Simulation summary

Task: estimate the r2SCAN+rVV10+SOC result for Tl2ICl (space group Pm).
Answer: energy of mixing from TlI and TlCl in the Cmcm structure 42.35 meV/atom